First-principles data

Calculations on B4 MgSe (-4.5% biaxial strain in (10-10), no Poisson relaxation) with DFT-HSE06 (remark: without LO-TO splitting) yield a highest zone-center phonon frequency of 325 cm-1. With DFT-r2SCAN, we obtain for Pb2HgO2Cl2 (space group C2/m) a theoretical band gap of 2.78 eV. Calculations on Pb7STe6 (space group R-3m) with DFT-PBEsol yield an elastic constant C13 of 36.28 GPa, an elastic constant C33 of 65.99 GPa, an elastic constant C44 of 45.78 GPa, a Poisson's ratio (Hill average) of 0.254, a longitudinal speed of sound in a polycrystal of 3.169 km/s and a transverse speed of sound in a polycrystal of 1.820 km/s. Calculations on Cd2HgZnSTe3 (space group Amm2) with r2SCAN+SOC yield a formation energy of -0.47 eV/atom. Calculations on RhTi3 (space group Pm-3m) with PET-OMat-S (machine-learned potential) (remark: without LO-TO splitting) yield a highest zone-center phonon frequency of 292 cm-1. With PET-OMAD-S (machine-learned potential), we obtain for Na2CdSiS2Se2 (space group Fmm2) (remark: without LO-TO splitting) a highest zone-center phonon frequency of 488 cm-1. Calculations on LiIrSe2 (space group R-3m) (+3% biaxial strain in the (11-20) plane) with DFT-r2SCAN (remark: without LO-TO splitting) yield a highest zone-center phonon frequency of 211 cm-1. Calculations on Cs2KNaOI2 (space group Immm) with r2SCAN+D3(BJ) yield a volume of 36.9 Å³/atom.